First-principles data

With DFT-LDA, we obtain for the (110) surface of Na2PS3 in C2/m (5.6 Å film) (remark: doubtful: it includes the strain energy of another functional's geometry) a surface energy of 0.28 J/m².
Calculations on rock-salt TiN in Fm-3m with GGA-PBEsol yield a density of states within about 0.2 eV of the Fermi level of 0.420 states/eV per atom and a mean Fermi velocity of 7.107 10⁵ m/s.
With rVV10, we obtain for a neutral interstitial hydrogen atom (H_i) in ordered Sn0.2Ge0.8S0.2Te0.8 in P1, triclinic (30 atoms per supercell) a largest shift of a host atom of 0.440 Å.
Calculations on a nanosheet of ordered In0.5Ga0.5S in R3m, rhombohedral (N = 2 layers) with HSE06@PBE (remark: doubtful) yield an ionization energy of 6.83 eV.
Calculations on the Ag1 O1(101) surface in P42/mmc, tetragonal (8.3 Å thick layer) with r2SCAN+D3(BJ) (remark: doubtful: it includes the strain energy of another functional's geometry) yield a surface energy of 0.76 J/m².
Calculations on the ordered W0.5Mo0.5(001) surface in Imma, orthorhombic (13.3 Å thick layer) with DFT-LDA yield a work function of 4.95 eV.
Calculations on the Cu1 Nb1(10-10) surface in P63/mmc, hexagonal (6.9 Å thick layer) with GGA-PBE yield a density of states within about 0.2 eV of the Fermi level of 0.553 states/eV per atom.
Calculations on a neutral O vacancy (site 3 of 3) in Li2AgAl3O6 in C2/m (36-atom cell) with PBE+D3 yield a calculated widest gap near the Fermi level of 1.454 eV and a calculated gap between filled and empty levels of 1.454 eV.